DFT results

formula	symmetry	case	theory	remark	result
gas-phase reaction Mg(thd)2 → Mg(thd) + thd	-	thd: 2,2,6,6-tetramethyl-3,5-heptanedionato	a collision-limit estimate on r2SCAN-D4//PBE0-D3(BJ)	not checked against measurements	log10(k∞,max/s⁻¹) at 200 °C -35.4; log10(k∞,max/s⁻¹) at 300 °C -25.3; log10(k∞,max/s⁻¹) at 400 °C -18.2
the aqueous equilibrium [Rh(OH)2(H2O)4]⁺ ⇌ [Rh(OH)3(H2O)3] + H⁺	-	-	r2SCAN-D4/SMD//B3LYP-D4 with 12 explicit outer waters	the same calculation in ωB97M-V/SMD missed its lab check; the method's mean absolute error on like measurements is 2.6 log units	pKa value at 25 °C 3.3
SiICH2CHCH2* decomposition to CH2CHCH2* + SiI* on an Ni-terminated δ-Ni2Si(100) slab with axes labelled so that b < a < c	-	-	rev-vdW-DF2	this method missed its lab check; the saddle has no imaginary mode on a rigid slab; an earlier saddle may be higher	energy barrier for the surface reaction from the adsorbed initial state 0.70 eV
the aqueous cleavage of the Si-Si bond of Si(OSiH3)3-SiH3 (a cluster model of silicon under its native oxide) by OH⁻	-	3 further explicit waters, etchant at 1 mol/L, associative path	ωB97M-V/SMD//B3LYP-D4	this method missed its lab check	electronic energy change from the isolated reactants to the product complex -195.8 kJ mol⁻¹
orthorhombic (Pca2_1) Hf0.5Zr0.5O2(001) ferroelectric capacitor with Mo(110) electrodes at zero bias	-	t = 8 cation layers, cation-ordered, Mo (bcc) strained to lattice-match the film, abrupt monodomain model, P = 0 for cubic fluorite, 1/2 excess O per outermost cation site at the upper interface	PBEsol on r2SCAN+rVV10 geometries	not checked against measurements	ΦBn(P↑) − ΦBn(P↓), averaged over both interfaces 0.13 eV; energy difference between the two polarisation directions (upward minus downward) -0.15 J/m2
amorphous Al2O3 with 7.2 OH/nm²	-	reaction MoO2Br2 → MoO2Br* + Br*, 1.11 nm² of surface per supercell	r2SCAN+rVV10	not checked against measurements; one patch of a glass that a learned potential made; other bonds change too; the slab has a lower form	reaction energy to the adsorbed products relative to the separated reactants (annealed surface) -1.58 eV
unsupported (111) nanosheet comprising 5 cationic layers of orthorhombic Pca21-ZrO2	-	c-axis polarization, per 46 Å² cell: 1 extra Cl⁻ on the positive side, 1 extra H⁺ on the negative side	r2SCAN+rVV10	not checked against measurements; sensitive to the arrangement of H	vacuum level of the positively polarized surface relative to the negatively polarized surface 1.27 eV; ionization potential change ΔI compared with the bare slab (bulk valence band top to vacuum level, both faces averaged) -0.33 eV
CH2N* → CH2* + N* on the Si-terminated NbSi2(10-12) surface	-	-	harmonic transition-state theory on rev-vdW-DF2	this method missed its lab check on barriers; the surface itself rearranges	base-10 logarithm of the forward reaction rate constant in s⁻¹ at 200 °C 3.8; base-10 logarithm of the forward reaction rate constant in s⁻¹ at 300 °C 5.4; base-10 logarithm of the forward reaction rate constant in s⁻¹ at 400 °C 6.6; common logarithm of the rate constant of the back reaction in s⁻¹ per site, at 300 °C and unit coverages 0.8
the gas-phase dissociation ZnMe(OtBu) → Zn(OtBu) + CH3	-	-	B2GP-PLYP-D3(BJ)//ωB97X-D3(BJ)	not checked against measurements	0 K bond dissociation energy 3.15 eV
pyrrole adsorbed on bare monoclinic WO3(001)	-	non-dissociative adsorption, θ = 0.92 nm⁻²	r2SCAN+rVV10	-	deformation energy of the substrate 0.19 eV; E_def(adsorbate) 0.08 eV; E_int between the deformed adsorbate and surface -1.22 eV; nonlocal dispersion contribution to the adsorption energy -0.40 eV
gas-phase reaction SiH3OCH(CH2N(CH3)2)(CH3) → SiH3OCH(CH2NCH3)(CH3) + CH3	-	-	ωB97M-V//PBE0-D3(BJ) in PySCF	not checked against measurements	molar reaction enthalpy at 298 K 330.3 kJ mol⁻¹
4H-CSi	-	Ti-vacancy pair (Ti_Si–Vac_Si), 4H polytype, charge -2, spin 1, on the hexagonal site of Si and the quasi-cubic site of Si, about Cs symmetry, nucleus: Si with 4 C at 1.83 to 1.91 Å, 1.83 Å from the atom with the most spin, mean of 2 alike, the 2nd highest in isotropic coupling's size of 3 such	r2SCAN on HSE06 geometries	the isotropic part lacks core polarization	²⁹Si Fermi contact term 12.4 MHz; axial component b of the ²⁹Si hyperfine tensor (A∥ = a + 2b) -0.40 MHz
amorphous carbon-doped silicon oxide (SiCOH) with a methyl/Si molar ratio of two thirds (represented by Si27C18O45H54)	-	reaction Si-CH3 + H2S → Si-SH + CH4 of one molecule with one Si-CH3 bond, single site chosen for a low-energy transition state: bond length 1.84 Å, Si under attack with 3 O and 1 C neighbors, departing C with 3 H and 1 Si neighbors and angles to the bond of 109°, 112° and 112°	r2SCAN+rVV10	not checked against measurements; the glass is a bond-switching model	pre-reactive complex energy relative to the separated reactants (free molecule and empty glass) -0.26 eV
alpha-cristobalite SiO2 (101) surface, single silanol coverage 4.9 /nm²	-	reaction O-SiH(NMe2)2* + O3 → O-Si(NMe2)2(OOOH)* (oxidant's insertion; following O-H* + SiH(NMe2)3 → O-SiH(NMe2)2* + HNMe2; the grafted Si is bonded to one O of the surface), slab model with a 1.63 nm² lateral cell	transition-state theory on r2SCAN+rVV10	not checked against measurements; one determinant describes ozone poorly	decadic logarithm of the rate per available site in 1/s, from the gas phase over the barrier, at 1 Torr and 300 °C 4.7; decadic logarithm of the rate per available site in 1/s, from the gas phase over the barrier, at 1 Torr and 400 °C 4.5; base-10 logarithm of the rate constant (s⁻¹) at 100 °C, with the adsorbed state as the initial state 9.1; base-10 logarithm of the rate constant (s⁻¹) at 200 °C, with the adsorbed state as the initial state 10.1; base-10 logarithm of the rate constant (s⁻¹) at 300 °C, with the adsorbed state as the initial state 10.8; base-10 logarithm of the rate constant (s⁻¹) at 400 °C, with the adsorbed state as the initial state 11.3
cation–anion codoped Pca2₁ Hf0.5Zr0.5O2 (V on 12.5% of cation sites, N on 6.25% of anion sites)	-	zero pressure, single Hf14Zr14V4O60N4 SQS realization, lowest switching path found with all atoms free to move independently, 32 f.u.	HSE06 on r2SCAN+rVV10 geometries	-	calculated band gap (at the transition state) 3.41 eV
the gas-phase dissociation MoCl3(NCMe)2⁺ → MoCl3(NCMe)⁺ + MeCN	-	NCMe: acetonitrile	ωB97M-V//ωB97X-D3(BJ)	not checked against measurements	ΔE of dissociation at 0 K 2.00 eV
an O vacancy near the interface of nitrided SiO2 on the polar faces of 4H-SiC	-	4.3 Å into the amorphous SiO2 from interface 2, the C face, (000-1), of 4H-SiC against nitrided SiO2, at a site bonded to 2 Si	r2SCAN	one site in one model; a metastable level in HSE06; not converged with the cell's size; the same calculation in HSE06 missed its lab check	+2/+1 CTL referenced to the 4H-SiC VBM 0.46 eV
low-density amorphous InGaZnO4 (4.75 g/cm³)	-	Ga atom (bonded to 4 O; 2.35 Å from the defect) at interstitial H (charge -1; as a hydroxyl; nearest metals Ga at 2.4 Å, Ga at 2.5 Å, Zn at 2.5 Å, Zn at 3.2 Å and In at 3.4 Å)	HSE06 on r2SCAN geometries	such values missed their lab check; a learned potential made the glass; metals trap two of the electrons, and in HSE06 such forms are almost never as stable as charge +1; includes a lasting rearrangement of the glass	⁷¹Ga NMR quadrupolar coupling parameter C_Q 22.4 MHz
polar orthorhombic (space group No. 29) ZrO2 co-substituted with Al (3.12% of cation sites) and Sc (3.12% of cation sites) plus compensating O-site vacancies (1.56% of O sites)	-	mechanically free, single Zr30AlScO63 SQS, monodomain, long axis as 1, polarization as 3, sign of P taken from the fluorite reference	HSE06	not checked against measurements	elastic stiffness coefficient c44 (Voigt notation) 74 GPa; elastic stiffness coefficient c55 (Voigt notation) 64 GPa; elastic stiffness coefficient c66 (Voigt notation) 101 GPa
lanthanum-doped wurtzite GaN (33.3% of cation sites)	-	(0001) growth plane, +2% biaxial strain, disorder represented by a single quasi-random Ga32La16N48 supercell	LDA	not checked against measurements	static dielectric constant perpendicular to c at fixed strain 18.14; static k value along c at fixed strain 21.43
gas-phase dissociation Al(allyl)Me2 → AlMe2 + allyl	-	-	CCSD(T)//ωB97X-D3(BJ)	not checked against measurements	0 K bond dissociation energy 2.96 eV
isolated neutral Ni–Hg diatomic system	-	collision treated classically, repulsive wall only, lowest state found, as a function of relative translational energy	scalar-relativistic LDA	not checked against measurements	elastic momentum-transfer cross section Qm at 100 eV 4.55 Å²; elastic momentum-transfer cross section Qm at 300 eV 2.92 Å²; elastic momentum-transfer cross section Qm at 1000 eV 1.65 Å²; elastic momentum-transfer cross section Qm at 3000 eV 0.924 Å²
bare Ru(0001)	-	reaction MoO2Cl2 → MoOCl* + O* + Cl* (in which further bonds part too), 1.01 nm² cell	r2SCAN+rVV10	this method missed its lab check on barriers; a higher saddle may lie on the way; the saddle may be that of another motion	ΔE‡ relative to the separated reactants -3.06 eV
gas-phase reaction ScCl3 → ScCl2 + Cl	-	-	rev-vdW-DF2//PBE0-D3(BJ)	not checked against measurements	molar reaction enthalpy at 298 K 494.5 kJ mol⁻¹
an extra Sn atom in amorphous SiO2	-	charge +2, mean over cells' lowest sites	r2SCAN	this method missed its lab check; a learned potential made the glass	nearest-neighbor distance of Sn 2.25 Å
Mo-atom interstitial in amorphous SiCN:H film material with hydrogen concentration of 39 at.%	-	charge 0 e, most stable site in each amorphous cell, cell-averaged	DD-PBE0 on r2SCAN geometries	not checked against measurements; the glass is a bond-switching model	E_sol vs. isolated Mo atom -2.26 eV
RuSi	Pm-3m, no. 221	randomly placed Si atoms on Ru sites, c = 6.1/100 per lattice site, or 12% relative to Ru sites only	PBEsol	many defects may have changed form on relaxing; not fully relaxed	Fermi-level DOS per atom 0.23 states/(eV atom)
C	Fd-3m	V on C's site, charge -1, 2 unpaired electrons, no free-carrier scattering, 1e20 defects/cm³	PBEsol (partly with r2SCAN force constants) + T-matrix and Boltzmann transport	the same calculation in r2SCAN missed its lab check on dopants that give free carriers; leaves out scattering by the defect's spin or reorientation; from a small supercell, whose images affect the defect strongly	mean phonon scattering rate at 4 THz due solely to defect-induced IFC changes 0.70 ns⁻¹; mean phonon scattering rate at 6 THz due solely to defect-induced IFC changes 4.4 ns⁻¹; mean phonon scattering rate at 8 THz due solely to defect-induced IFC changes 23 ns⁻¹; mean phonon scattering rate at 12 THz due solely to defect-induced IFC changes 240 ns⁻¹; mean phonon scattering rate at 16 THz due solely to defect-induced IFC changes 180 ns⁻¹; mean phonon scattering rate at 24 THz due solely to defect-induced IFC changes 110 ns⁻¹
organosilicate glass (SiCOH) with 25% of its bridges as Si-CH2-Si (Si32C16O48H32 model)	-	reaction Si-O + HF → Si-F + H-O of one molecule with one Si-O bond, scission of one 1.62 Å bond chosen for its low-lying transition state, with 3 O and 1 C around the attacked silicon and 2 Si subtending 127° at the leaving oxygen	rev-vdW-DF2 on r2SCAN+rVV10 geometries	the same calculation in r2SCAN+rVV10 missed its lab check on reaction energies; the glass is a bond-switching model; the attacked bond doesn't fully break	reaction energy relative to the gas-phase molecule and the pristine glass (negative = exothermic) 0.13 eV
gas-phase reaction CH3C(CH3)NH → CH3CNH + CH3	-	-	a collision-limit estimate on r2SCAN-D4//PBE0-D3(BJ) with Lindemann falloff	not checked against measurements	decadic logarithm of the maximum rate coefficient in s⁻¹ at 300 °C in 100 Pa of N2 -12.1
one Ta atom on free-standing pristine monolayer GaS	-	-	rev-vdW-DF2 on r2SCAN+rVV10 geometries	the same calculation in r2SCAN+rVV10 missed its lab check; a lower state that displaces an atom of the sheet isn't counted	depth of the deepest binding site below the free-atom energy (positive if bound) 4.19 eV
initially bare Al(110), after adsorbing 17.8 O per nm²	-	reaction O(g) → O(surface), 0.90 nm² cell	rev-vdW-DF2//r2SCAN+rVV10	r2SCAN+rVV10 missed its lab check; a rebuilt layer, which a real surface needn't reach	mean reaction energy between zero coverage and this coverage -7.95 eV